{"formula": "layered hexagonal (held flat) ZnO with Hf on 2.08% of the cation sites and compensating vacancies on 2.08% of the cation sites", "case": "stress-free, one quasi-random Zn46HfO48 cell", "xc": "HSE06 on r2SCAN+rVV10 geometries", "remark": "not checked against measurements", "valence band edge relative to the wurtzite VBM, with levels aligned at the anions [eV]": -0.47, "lowest unoccupied level relative to that of the wurtzite phase, aligned at the anions [eV]": 0.04}
{"formula": "bare cubic TaN(100), distorted", "case": "etch step O2(g) → 2 O (each on 1 Ta) (O2 breaking its O-O bond), simulation cell with a 1.54 nm² cross-section parallel to the surface", "xc": "r2SCAN+rVV10", "remark": "not checked against measurements; the ideal slab's distortion is peculiar to this cell", "E_ads before reaction (negative = bound) [eV]": -4.08, "ΔE from the separated reactants to the product [eV]": -8.49}
{"formula": "CoCp2 adsorbed on Si(111), with one CH3 on each top Si atom", "case": "molecular adsorbate, areal density 0.87 nm⁻²", "xc": "ωB97M-V//r2SCAN+rVV10", "remark": "not checked against measurements", "adsorption energy E_ads (negative = exothermic) [eV]": -0.43}
{"formula": "α-quartz SiO₂(0001), geminal silanol density 9.7 nm⁻²", "case": "band of the bend of OH bonded to Si (the higher in wavenumber of 2 such; 3 modes per cell) at the reacting site after the step O-H* + HfCl4 → O-HfCl3* + HCl, cell covering 1.4 square nanometres", "xc": "PBEsol", "remark": "such values missed their lab check in r2SCAN+rVV10; the product may have lower forms", "intensity-weighted band centre (harmonic) [cm⁻¹]": 1076}
{"formula": "freestanding (011)-oriented ZrO₂ thin film 8 cation layers thick, cut from the ferroelectric orthorhombic Pca2_1 phase", "case": "c-axis polarization, 3 H₂O added to each side of the slab, in-plane cell area 38 Å²", "xc": "r2SCAN+rVV10", "remark": "not checked against measurements; the bare film is only metastable; sensitive to the arrangement of H", "ionisation potential shift relative to the clean slab (measured from the bulk valence band maximum, averaged over the two faces) [eV]": 0.51}
{"formula": "amorphous HfAl2O5", "case": "one Kr atom", "xc": "PBE0-D3(BJ) on r2SCAN+rVV10 geometries", "remark": "not checked against measurements; a learned potential made the glass; in some cells one of the path's saddles is unconfirmed, so the barrier may be too low, or a lower path may be missing", "median Ea for permeation (highest transition state on the easiest route through the glass vs. the free gas, n = 5 cells) [eV]": 6.44}
{"formula": "CH₃OH* dissociation to CH₂OH* + H* on CO/Ir(111) with 7.8 CO species/nm²", "case": "1.03 nm² of surface per periodic cell", "xc": "RPBE//rev-vdW-DF2", "remark": "not checked against measurements; the layer rearranges into a higher form than its reference, and a lower one may exist", "ΔrE for separately adsorbed species [eV]": 0.28}
{"formula": "the aqueous cleavage of the Al-N bond of Al(OH)2(H2O)-NHAl(OH)2(H2O) (a cluster model of AlN) by water (helped by NH3)", "case": "3 further explicit waters, etchant at 1 mol/L, hydrolysis", "xc": "ωB97M-V/C-PCM//B3LYP-D4", "remark": "this method missed its lab check; includes the metal's uptake of water; the metal may hold too few waters; forms with a further bridge, which can be much lower, were left out", "transition-state Gibbs energy with respect to the separated reactants (Al–N scission, 25 °C) [kJ mol⁻¹]": 8.7, "Gibbs free energy change from the separated reactants to the product complex at 25 °C [kJ mol⁻¹]": -79.1}
{"formula": "Ge(100)-(2×1):H,OH with one of each on every dimer and all OH along the same edge of the row", "case": "Si atom (in C4H13N2Si; bonded to H and 2 N, and to O of the surface) of the adsorbed product of the step O-H* + SiH(NMe2)3 → O-SiH(NMe2)2* + HNMe2, θ = 0.78 nm⁻²", "xc": "HSE06 ΔSCF on r2SCAN+rVV10 geometries", "remark": "not checked against measurements; the product may have lower forms", "Si 2p3/2 core-level shift with respect to Si with H and 3 N neighbors in free SiH(NMe2)3 [eV]": -0.43}
{"formula": "substrate-free HfO₂ film 6 cation layers thick, cut parallel to the (101) plane of the tetragonal P42/nmc crystal", "case": "indexed on a 3.6 × 3.6 × 5.2 Å cell, with 2 H2O taken up on each face, doped with 1 La for Hf and 1 interstitial H per 45 Å² cell, dopants in the second cation layer at the face with the lower vacuum level before doping", "xc": "PBEsol on r2SCAN+rVV10 geometries", "remark": "not checked against measurements; the doped film is only metastable", "doping reaction energy (reactants: H₂O and hexagonal La₂O₃, by-product: monoclinic HfO₂) [eV per La]": -0.060}
{"formula": "a-GaZnO (Ga:Zn = 1:1)", "case": "Ga atom (bonded to 4 O; 3.47 Å from the defect) at an O vacancy holding two H (charge +2; as one H on metal and a hydroxyl; the missing O was bonded to 2 Ga and 1 Zn; nearest metals Ga at 1.9 Å, Ga at 1.9 Å, Ga at 3.5 Å, Zn at 3.8 Å and Ga at 3.8 Å)", "xc": "HSE06 on r2SCAN geometries", "remark": "such values missed their lab check; a learned potential made the glass; includes a lasting rearrangement of the glass", "⁷¹Ga quadrupolar coupling constant C_Q [MHz]": 12.1}
{"formula": "TiSi2", "sg": "Cmcm", "case": "C49 structure, axes a < c < b, in shear on (001) along [100], other stresses relaxed", "xc": "r2SCAN", "remark": "past the first instability in r2SCAN", "relative volume change at 17.5% shear strain [%]": 4.0, "relative volume change at 21% shear strain [%]": 5.4, "relative volume change at 24.5% shear strain [%]": 6.9, "relative volume change at 28% shear strain [%]": 8.3}
{"formula": "Fe", "sg": "Im-3m, cubic", "case": "Clᵢ migration, FM, at the highest saddle point for 3D diffusion, Cl coordinated by 6 Fe", "xc": "RPBE", "q_Bader(Cl) [e]": -0.81, "chlorine atomic volume V from Bader partitioning [Å³]": 12.5, "local magnetic moment on Cl [μB]": 0.01, "change in total magnetic moment relative to the perfect crystal [μB]": -1.1}
{"formula": "homogeneous gas reaction B(CH₃)₃ + CH₃ → B(CH₂)(CH₃)₂ + CH₄ (abstraction route)", "xc": "transition-state theory with Eckart tunneling on CCSD(T)//ωB97X-D3(BJ)", "remark": "this method's rates of abstraction were about tenfold off measurements", "log10 of the high-pressure-limit rate constant (cm³ molecule⁻¹ s⁻¹) at 100 °C": -18.1, "log10 of the high-pressure-limit rate constant (cm³ molecule⁻¹ s⁻¹) at 200 °C": -17.1, "log10 of the high-pressure-limit rate constant (cm³ molecule⁻¹ s⁻¹) at 300 °C": -16.3, "log10 of the high-pressure-limit rate constant (cm³ molecule⁻¹ s⁻¹) at 400 °C": -15.7}
{"formula": "H-covered 3C-SiC(001)-2×1", "case": "reaction AlCH3(g) + H* → AlH(CH3)* (insertion in a surface bond) at a surface Si atom, 1.52 nm² cell", "xc": "rev-vdW-DF2//r2SCAN+rVV10", "remark": "not checked against measurements", "E_ads before reaction (negative = bound) [eV]": -0.45, "ΔE_rxn from the separated reactants to the product [eV]": -1.57}
{"formula": "Al3 Ir1", "sg": "P6₃/mmc, hexagonal", "case": "freestanding (0001) thin film (t = 0.39 nm), 3 atomic planes thick, aluminum outermost on each side, initially 1.32 Å from the aluminum–iridium plane beneath", "xc": "PBEsol + non-self-consistent spin-orbit coupling on rescaled r2SCAN geometries", "remark": "run without spin, though it may be magnetic", "electronic density of states at the Fermi energy, N(EF) [states/(eV atom)]": 1.98}
{"formula": "S adatom on the mixed Al/Ru-terminated RuAl(110) surface", "case": "1.3 S atoms per nm², energetically preferred site", "xc": "rev-vdW-DF2", "signed vertical distance of S above the clean slab's top atoms [Å]": 1.67, "S–Ru nearest-neighbour distance [Å]": 2.29, "S–Al nearest-neighbour distance [Å]": 2.38, "partial charge on S from Bader analysis [e]": -0.73}
{"formula": "aqueous conversion of [Fe(C3H2O4)(OH)(H2O)2]⁻ (trigonal bipyramidal, quintet, ligand bound by 2 carboxyl O) to [Fe(C3H2O4)(OH)(H2O)]⁻ (tetrahedral, quintet, ligand bound by 2 carboxyl O)", "case": "balanced by liquid water; ligand, in any protonation state: malonate", "xc": "ωB97M-V/SMD//B3LYP-D4 with no outer waters", "remark": "not checked against measurements", "standard-state Gibbs free energy change (25 °C) [kJ mol⁻¹]": 10.3}
{"formula": "gaseous AlMe(vinyl)", "case": "name: methyl(vinyl)aluminium", "xc": "binary-encounter-Bethe (BEB) theory on G0W0 levels//ωB97X-D3(BJ)", "remark": "this method missed its lab check", "maximum total electron-impact ionization cross section [Å²]": 12.3}
{"formula": "Ca-Si co-doped wurtzite Al₀.₆₇Sc₀.₃₃N with 2.08% Ca and 2.08% Si on the cation sites", "case": "0 GPa, Al₃₀Sc₁₆SiCaN₄₈ quasirandom supercell, single configuration", "xc": "r2SCAN+rVV10", "average Bader charge per Ca atom [e]": 1.42}
{"formula": "a-InGaO (In:Ga = 2:1)", "case": "O atom (of a hydroxyl; neighbours Ga at 1.94 Å (which has 5 O), In at 2.26 Å (4 O), In at 2.50 Å (6 O); H at 0.983 Å; 0.98 Å from the defect) at interstitial H (charge -1; as a hydroxyl; nearest metals Ga at 2.5 Å, In at 2.7 Å, In at 2.8 Å, In at 3.0 Å and In at 3.1 Å)", "xc": "HSE06 ΔSCF on r2SCAN geometries", "remark": "a learned potential made the glass; it may ionize in a larger cell; metals trap two of the electrons, and in HSE06 such forms are almost never as stable as charge +1; includes a lasting rearrangement of the glass; without the cell's charged background, about 0.2 eV higher per unit of positive charge", "XPS chemical shift ΔEb of the O 1s level relative to its mean in the defect-free film [eV]": 0.76}
{"formula": "YAG (Y₃Al₅O₁₂)", "case": "Nb(Y) defect", "xc": "HSE06", "remark": "the carriers may be the host's own; a charge may not be stable", "lowest stable charge state [e]": -1}
{"formula": "reaction [Hf(HPO₄)(OH)₄(H₂O)]²⁻ + H₃PO₄ ⇌ [Hf(HPO₄)(H₂PO₄)(OH)₃(H₂O)]²⁻ + H₂O in aqueous solution", "case": "ligand, in any protonation state: phosphate", "xc": "LC-ωPBE-D3(BJ)/SMD//B3LYP-D4 with no outer waters", "remark": "not checked against measurements, and ωB97M-V/SMD's mean absolute error on binding constants is 9.3 log units", "base-10 logarithm of the equilibrium constant at 25 °C": 15.1}
{"formula": "cubic BAs", "sg": "F-43m, cubic", "case": "vanadium on the B site, most stable geometry for each charge state", "xc": "r2SCAN", "remark": "not checked against measurements", "relaxation volume ΔV_rel of the 0 charge state [Å³]": 17.8, "formation energy sensitivity to equibiaxial tensile strain in the (001) plane for the defect with charge 0, ∂E_form/∂ε [meV/%]": -240, "formation energy change per unit tensile strain under [110] uniaxial stress, defect charge 0 [meV/%]": -118}
{"formula": "hydroxylated α-Al2O3(0001), with 15.3 bridging OH per nm²", "case": "reaction Co(CO)3(NO) → Co(CO)2(NO)* + CO (neutral ligand's displacement), 1.37 nm² cell", "xc": "transition-state theory on HSE06-D3(BJ)//r2SCAN+rVV10", "remark": "not checked against measurements; its electronic state is in doubt", "decadic logarithm of the rate per available site in 1/s, from the gas phase over the barrier, at 1 Torr and 100 °C": -8.7, "decadic logarithm of the rate per available site in 1/s, from the gas phase over the barrier, at 1 Torr and 200 °C": -6.5, "decadic logarithm of the rate per available site in 1/s, from the gas phase over the barrier, at 1 Torr and 300 °C": -5.0, "decadic logarithm of the rate per available site in 1/s, from the gas phase over the barrier, at 1 Torr and 400 °C": -4.0, "log10 of the rate constant in s⁻¹ from the adsorbed state at 100 °C": -3.5, "log10 of the rate constant in s⁻¹ from the adsorbed state at 200 °C": 0.1}
{"formula": "a single Au adatom on Pt(111) under 1.5% of biaxial tension", "xc": "r2SCAN+rVV10", "remark": "not checked against measurements; the slab's magnetism may be an artefact", "minimum activation energy for surface diffusion by hopping [eV]": 0.232}
{"formula": "a-GaZnO (Ga:Zn = 2:1)", "case": "O atom (bonded to 2 Ga and 1 Zn; 2.62 Å from the defect) at an O vacancy holding one H (charge -1; as H on metal; the missing O was bonded to 3 Ga; nearest metals Ga at 1.2 Å, Ga at 1.8 Å, Ga at 2.8 Å, Ga at 2.9 Å and Zn at 3.5 Å)", "xc": "r2SCAN", "remark": "such values missed their lab check; a learned potential made the glass; metals trap two of the electrons", "¹⁷O quadrupole coupling C_Q (eQV_zz/h) [MHz]": 5.36, "EFG asymmetry parameter η": 0.84}
{"formula": "diamond (C)", "case": "O(C)–B(C), charge -2, spin 1/2, about C1 symmetry, nucleus: C with 4 C at 1.53 to 1.55 Å, 2.33 Å from the atom with the most spin, the higher in isotropic coupling's size of 2 such", "xc": "DD-PBE0 on HSE06 geometries", "isotropic ¹³C hyperfine coupling constant [MHz]": 44.9, "b(¹³C) (where A∥ = a + 2b) [MHz]": 3.61, "local spin population from Voronoi analysis [electrons]": 0.034}
{"formula": "vitreous As₂Se₃", "case": "reaction As-Se + HCl → As-Cl + H-Se of one molecule with one As-Se bond, at one 2.4 Å bond picked as typical, with the attacked As bonded to 3 Se, and the leaving Se to 1 Se and 1 As at an angle of 97° to the bond", "xc": "rev-vdW-DF2 on r2SCAN+rVV10 geometries", "remark": "the same calculation in r2SCAN+rVV10 missed its lab check on reaction energies; a learned potential made the glass; includes a lasting rearrangement of the glass", "reaction energy relative to the gas-phase molecule and the pristine glass (negative = exothermic) [eV]": 0.22}
{"formula": "surface-fluorinated monoclinic HfO₂(-111) (F coverage: 18.3 atoms/nm²)", "case": "reaction Hf* + 4 F* + NH3(g) → Hf vacancy + HfF3(NH2)(g) + HF(g) at a top Hf atom (originally bonded to 6 F; already out on the surface, 6.3 Å from its lattice site), for a reconstructed variant of the surface, lateral cell area 1.31 nm²", "xc": "rev-vdW-DF2//r2SCAN+rVV10", "remark": "r2SCAN+rVV10 missed its lab check on which materials etch; the surface has many rebuilt forms, and lower ones may exist; the surface is metastable, as it has a lower form", "overall ΔE per removed atom [eV]": 3.16}
{"formula": "hydrogenated amorphous silicon, with 10% H (modelled as H12Si108)", "case": "reaction Si-Si + HCl → Si-Cl + H-Si of one molecule with one Si-Si bond, at one 2.29 Å bond picked for a low transition state, with the attacked Si bonded to 4 Si, and the leaving Si to 4 Si at angles of 62°, 111° and 138° to the bond", "xc": "r2SCAN+rVV10", "remark": "this method missed its lab check on reaction energies; a learned potential made the glass; other bonds change too; some cells of the glass have a lower form; the attacked bond doesn't fully break", "reaction Gibbs energy at 25 °C and 1 bar partial pressure of each gas [eV]": -0.43, "reaction Gibbs energy at 400 °C and 1 bar partial pressure of each gas [eV]": 0.13, "reaction Gibbs energy at 900 °C and 1 bar partial pressure of each gas [eV]": 0.84}
{"formula": "OH⁻ attack on a Ge(SiH₃)(OH)₂-SiH₃ cluster representing SiGe with Ge–Si bond rupture in aqueous medium", "case": "+1 explicit H2O, [etchant] = 1 M, associative route", "xc": "DLPNO-CCSD(T)/CBS//B3LYP-D4 plus ωB97M-V/SMD solvation", "remark": "this method missed its lab check; with so few waters the separated reactants lie too high, so the etchant seems too reactive", "ΔG(separated reactants → reactant complex) at 25 °C [kJ mol⁻¹]": -14.4, "G(TS1) − G(separated reactants) for Ge–O bond formation with H transfer at 25 °C [kJ mol⁻¹]": 18.0, "free-energy difference at 25 °C (first intermediate, an adduct, minus separated reactants) [kJ mol⁻¹]": 11.5, "Gibbs free energy of TS2 (Ge–Si bond cleavage) relative to the separated reactants at 25 °C [kJ mol⁻¹]": 56.7, "second-intermediate free energy referenced to the free reactants (bond broken, entering group bonded to the centre, 25 °C) [kJ mol⁻¹]": 46.4, "ΔG(TS3, H transfer) vs. separated reactants at 25 °C [kJ mol⁻¹]": 54.2}